DFT results

When wurtzite BN (compare: structure) is calculated with RPBE against the same structure relaxed again, the energy in RPBE above the lower structure in its try's report is 164 meV per atom.